Simulation summary

Ga1 Ge1 Si1 Y1 in P4/mmm, No. 123, 2 + 2 superlattice / HSE / average volume per atom: 18.9 A^3/atom
Cu1 Nb1 Ni1 in Pma2, No. 28, 2 + 2 superlattice / r²SCAN / formation energy per atom: -0.02 eV atom⁻¹
Ca2 O6 Si1 Zr1 in P4/mmm, No. 123, 1 + 1 superlattice / rigid-ion Morse (force field) / isotropic shear modulus μ (Hill approximation): 108.5 GPa / isotropic Young's modulus in the Voigt–Reuss–Hill (VRH) scheme: 274.9 GPa / polycrystalline Poisson's ratio ν (Hill average): 0.267 / isotropic aggregate VP: 9.143 km/s / S-wave velocity of the polycrystalline material: 5.158 km/s / Debye temperature ΘD from the average sound velocity: 745.6 K
Ir1 Pt1 Si2 in Pmc21, No. 26, 3 + 3 superlattice / r²SCAN / formation energy per atom: -0.76 eV atom⁻¹